DFT results

According to RPBE//rev-vdW-DF2, the reaction SiH3N(C(CH3)(NCH3))(CH3)* → SiH2N(C(CH3)(NCH3))(CH3)* + H* on Co/Si-terminated CoSi(100) (remark: not checked against measurements) has a reaction energy (each species adsorbed separately) of -0.19 eV.